DFT results

Compound, Symmetry, Case, experiment, Functional, Remark, Result
barium hafnium oxide Ba₂Hf₃O₈, "C2/m, #12", -, -, r²SCAN, -, V/N 16 Å³ per atom
pre-perovskite lead titanium oxide, -, -, PbTiO3 (P4mm): electronic permittivity = 6.25, r²SCANh, -, optical dielectric constant 5.02; min ω_opt(Γ) 23 cm^-1; highest Γ-point phonon frequency including LO–TO splitting 857 cm^-1
copper niobate (CuNb₂O₆), "P2₁/c, #14", element: Cu, -, "a learned potential, harmonic, on a structure that the potential relaxed and DFT didn't", -, "wavenumber of the lowest-lying q = 0 optical phonon computed with an ML potential (negative for an unstable mode) 95 cm^-1; highest Γ-point phonon frequency without LO-TO splitting (machine-learning potential) 907 cm^-1; lowest cell-doubling zone-boundary phonon frequency (MLIP, imaginary modes shown as negative) 59 cm^-1; frequency of the most unstable phonon mode with a machine-learned interatomic potential (negative, or 0 if all modes are stable) 0 cm^-1; upper limit of the phonon spectrum predicted by an ML potential 916 cm^-1; average vibrational frequency calculated with a machine-learned force field 371 cm^-1"
LaNiGe2Si, I4mm, -, -, r²SCAN, -, shear modulus μ 58 GPa; Young modulus 147 GPa
AuCuAgY₃Te₆, "Cm, #8", -, -, "derived from AMSET without the carriers' screening of phonons (r²SCAN's bands fitted to HSE06's, with spin-orbit coupling), and from the phonons' Boltzmann equation (r²SCAN)", -, "dimensionless figure of merit at 900 K, optimized over hole concentration, with the phonon thermal conductivity scaled from 300 K 0.92"
scandium zirconium nitride ScZr₆N₈, "Fm-3m, #225", -, -, r²SCAN, -, bulk modulus 239 GPa
WO2, P21, temperature: 300, -, HSE, -, "κph at 300 K along the most thermally conductive direction, from the BTE at the HSE06 level 38.32 W m⁻¹ K⁻¹; mean lattice contribution to the thermal conductivity at 300 K with all elements monoisotopic (Boltzmann equation, HSE06) 32.13 W m⁻¹ K⁻¹; HSE06-BTE ratio of four-phonon to total scattering for heat-conducting modes at T = 300 K 1.4 %; phonon mean free path at 50% cumulative lattice thermal conductivity at 300 K (BTE, HSE06) 154.5 nm; lattice thermal conductivity along the a axis at 300 K from the Boltzmann transport equation with HSE06 38.22 W m⁻¹ K⁻¹; HSE06 phonon thermal conductivity in the b direction at 300 K from Boltzmann transport theory 26.20 W m⁻¹ K⁻¹"
Bi₄In₃Ni₇Zr₆La, "R3, #146", -, -, r²SCAN, -, net spin moment 0.0 μB/atom
potassium magnesium aluminum arsenide KMgAlAs₂, "P2/m, #10", -, -, "r²SCAN, from the elastic constants", -, vL (polycrystal) 4.89 km/s; polycrystalline shear wave velocity vs 2.93 km/s; Debye temperature θD calculated from elastic constants 326 K
lutetium zinc fluoride LuZnF₅, "C2/c, #15", -, -, PBE0, -, optical dielectric constant 2.14; min ω_opt(Γ) 61 cm^-1; highest Γ-point phonon frequency including LO–TO splitting 601 cm^-1
ErNiZnSi2, I-4m2, compare: mixture, -, BEEF-vdW against the same mixture relaxed again, -, formation energy from competing phases (BEEF-vdW) 26 meV atom⁻¹
rubidium barium oxide RbBa₃O₂, "Cmcm, #63", (110)-oriented surface, -, r²SCAN, -, work function 2.1 eV
SiAsH, R3m, -, -, HSE06+D3, -, net spin moment 0.0 μB/atom
cadmium telluride CdTe₃, "C2/c, #15", -, -, HSE, -, calculated Eg^dir 0.67 eV
BeSiS₃, "C222₁, #20", -, -, rev-vdW-DF2, -, net spin moment 0.0 μB/atom
Hf2TiO6, C2/c, -, -, r²SCAN, -, optical dielectric constant 4.93; min ω_opt(Γ) 77 cm^-1; highest Γ-point phonon frequency including LO–TO splitting 830 cm^-1
nickel indium oxide Ni₂InO₄, "Fd-3m, #227", (311)-oriented surface, -, r²SCAN, -, work function 5.0 eV
Ag2Zn2ThSiO4(AsO4)2, I41/acd, -, -, "r²SCAN, harmonic", -, "r2SCAN-calculated lowest optical vibrational frequency at Γ (minus sign for imaginary modes) 48 cm^-1; highest Γ-point phonon frequency without LO-TO splitting (r2SCAN) 960 cm^-1; softest cell-doubling zone-boundary phonon in r2SCAN (imaginary frequencies given as negative) 45 cm^-1; phonon ω_min (r2SCAN, negative if imaginary, else 0) 0 cm^-1; ω_max (r2SCAN) 961 cm^-1; phonon DOS centroid (r2SCAN) 360 cm^-1"
lutetium stannate (Lu₂Sn₂O₇), "Fd-3m, #227", temperature: 300, -, "Boltzmann equation in PET-MAD, on a structure that the potential relaxed and DFT didn't", -, "average phonon thermal conductivity at 300 K from Boltzmann transport with an ML potential 3.13 W m⁻¹ K⁻¹; largest eigenvalue of the κl tensor at 300 K (MLIP + BTE) 3.13 W m⁻¹ K⁻¹; lowest directional lattice thermal conductivity at 300 K from the Boltzmann transport equation with a machine-learning interatomic potential 3.13 W m⁻¹ K⁻¹; lattice thermal conductivity anisotropy ratio κ_max/κ_min at 300 K (BTE, machine-learned potential) 1.00; isotopically pure mean κL at 300 K (MLIP, BTE) 3.14 W m⁻¹ K⁻¹; mode-averaged relative phonon linewidth ⟨Γ/ω⟩ (MLFF + BTE, 300 K) 3.46 %"
strontium cadmium silicide SrCdSi, "F-43m, #216", (210)-oriented surface, -, r²SCAN+rVV10, -, γ_surf 0.9 J/m2
Sr-Pd-Ag compound SrPd₃Ag₂, "P6/mmm, #191", -, -, "r²SCAN, for the best-conducting or the mean polarisation", above a zero of ε1 at 0.76 eV that is too damped to count, lowest plasmon energy (best-conducting or mean polarization) 5.29 eV
GeI₂Br₂, "F-43m, #216", -, -, r²SCAN+rVV10, -, shear modulus μ 4 GPa; Young modulus 9 GPa
Cu9Be4AuSi4B2S20, I-4, -, -, r²SCAN, -, net spin moment 0.0 μB/atom
potassium pentaselenide (K₂Se₅), "C2/m, #12", -, -, r²SCAN, -, calculated band-gap energy 0.5 eV
thallium bismuth sulfide TlBiS₄, "Pcca, #54", -, -, r²SCAN+rVV10, -, V/N 24 Å³ per atom
rock-salt zinc(II) oxide, -, -, "ZnO (wurtzite, P63mc): band gap = 3.2 eV", HSE, -, calculated Eg^dir 3.96 eV
nickel palladium silicide NiPd₃Si₄, "P2₁/m, #11", "(011)-oriented surface, spin-paired calculation", -, r²SCAN, -, γ_surf 1.4 J/m2
TaRu, P4/mmm, -, -, r²SCAN, -, ΔEf -0.4 eV atom⁻¹
zirconium tungsten rhenium nitride ZrWRe₂N₆, "Amm2, #38", temperature: 300, -, Boltzmann equation in r²SCAN, -, "average frequency-normalised phonon linewidth at 300 K (Boltzmann transport, r2SCAN) 0.27 %; relative coherence contribution to the lattice thermal conductivity at 300 K (BTE, r2SCAN) 0.26 %"
SnYGeSi₆O, "R-3m, #166", -, -, r²SCAN, -, ΔEf -0.6 eV atom⁻¹
α-NF3, Pnma, -, -, r²SCAN+rVV10, -, density ρ 2.28 g cm⁻³; E_compound − E_competing phases -490 meV atom⁻¹; cohesive energy 2.40 eV atom⁻¹
tetragonal scheelite bismuth orthovanadate, -, -, -, r²SCAN, -, ΔEf -2.1 eV atom⁻¹